Calculated properties

Within HISS, S-decorated O vacancy near the interface of amorphous HfO₂ on amorphous In₂O₃ (0.0 Å deep in a-HfO₂, measured from interface 1) (remark: one site in one model; a metastable level in HSE06; the same calculation in HSE06 missed its lab check) is found to have a defect level (+1/0) above EV of a-In₂O₃ of 1.55 eV.